compound  space group  theory  formation energy per atom [eV atom⁻¹]
Gd3MgO  Pm-3m, No. 221  r2SCAN  -1.24